First-principles data

clean TiN(100), surface Ti atom (bonded to 5 N, and to O of the adsorbate; 0.1 Å below the adsorbate-free surface's top heavy atom; one of 4 alike) beside intact adsorbed Mo(CO)6, adsorbate coverage of 0.86 per nm² | PBEsol ΔSCF on r²SCAN+rVV10 geometries (remark: its lab check passed, but had no case like this; its calibration, in a metal, may not carry over) | core-level Ti 2p3/2 binding energy (from the Fermi level, calibrated to one measured line): 454.92 eV
clean C54 TiSi$_{2}$(001) surface, surface Ti atom (bonded to 8 Si, and to Cl of the adsorbate; 0.1 Å above the adsorbate-free surface's top heavy atom) beside reacted ClF3 (split into Cl (on Ti) and 3 × F (on Ti)), adsorbate coverage of 0.64 per nm² | RPBE ΔSCF on r²SCAN+rVV10 geometries (remark: its lab check passed, but had no case like this; the thin slab distorts; the surface is metastable, as it has a lower form; its calibration, in a metal, may not carry over; other products may be lower) | core-level Ti 2p3/2 binding energy (from the Fermi level, calibrated to one measured line): 454.28 eV